Simulation summary

* Pt$_{5}$Ni (space group P4/mmm), AFM stacking of FM (110) layers: HSE06 (remark: doubtful: it includes the strain energy of another functional's geometry) energy with respect to the ferromagnetically initialized state 198.1 meV per Ni atom
* PtNi (space group R$\bar{3}$m), AFM stacking of FM (0001) layers: BEEF-vdW (remark: doubtful: it includes the strain energy of another functional's geometry) energy with respect to the ferromagnetically initialized state 68.14 meV per Ni atom
* Pd$_{3}$NiAu$_{2}$ (space group P4/mmm), nonmagnetic calculation: LDA (remark: doubtful: it includes the strain energy of another functional's geometry) energy with respect to the ferromagnetically initialized state 62.10 meV per Ni atom
* MgNiSn$_{2}$O$_{6}$ (space group R3), nonmagnetic calculation: PBEsol energy with respect to the ferromagnetically initialized state 805.8 meV per Ni atom
* K$_{2}$NiPbO$_{4}$ (space group P2/m), nonmagnetic calculation: HISS (remark: doubtful: it includes the strain energy of another functional's geometry) energy with respect to the ferromagnetically initialized state 2049 meV per Ni atom
* Pd$_{6}$NiAu (space group P4/mmm), nonmagnetic calculation: mBEEF (remark: doubtful: it includes the strain energy of another functional's geometry) energy with respect to the ferromagnetically initialized state 410.7 meV per Ni atom
* PtNi$_{4}$Zn (space group Cmmm), nonmagnetic calculation: r2SCAN (remark: doubtful: it includes the strain energy of another functional's geometry) energy with respect to the ferromagnetically initialized state 58.78 meV per Ni atom
* Au$_{5}$Ni$_{4}$ (space group C2/m), nonmagnetic calculation: PBEsol energy with respect to the ferromagnetically initialized state 2.89 meV per Ni atom
* La$_{2}$NiAlO$_{6}$ (space group R$\bar{3}$), nonmagnetic calculation: LDA+U (remark: doubtful: it includes the strain energy of another functional's geometry) energy with respect to the ferromagnetically initialized state 951.1 meV per Ni atom
* NiPtAuZn (space group P4/mmm), no spin: LAK (remark: doubtful: it includes the strain energy of another functional's geometry) energy with respect to the ferromagnetically initialized state 88.26 meV per Ni atom
* PtNi$_{3}$ (space group I4/mmm), AFM stacking of FM (100) layers: PBEsol+SOC (remark: doubtful: it includes the strain energy of another functional's geometry) energy with respect to the ferromagnetically initialized state 26.03 meV per Ni atom
* NiAg (space group Pmma), AFM stacking of FM (010) layers: TM (remark: doubtful: it includes the strain energy of another functional's geometry) energy with respect to the ferromagnetically initialized state 13.14 meV per Ni atom
* Pt$_{7}$Ni (space group Fm$\bar{3}$m), nonmagnetic calculation: r2SCAN (remark: doubtful: it includes the strain energy of another functional's geometry) energy with respect to the ferromagnetically initialized state 241.2 meV per Ni atom
* Pt$_{2}$NiZn (space group Pmmm), nonmagnetic calculation: LDA (VWN) (remark: doubtful: it includes the strain energy of another functional's geometry) energy with respect to the ferromagnetically initialized state -7.19 meV per Ni atom
* Pt5Ni3 (space group Cmmm), no spin: PBEsol energy with respect to the ferromagnetically initialized state 24.73 meV per Ni atom
* Ni$_{3}$Ag$_{5}$ (space group Cmmm), AFM stacking of FM (100) layers: r2SCAN (remark: doubtful: it includes the strain energy of another functional's geometry) energy with respect to the ferromagnetically initialized state -1.05 meV per Ni atom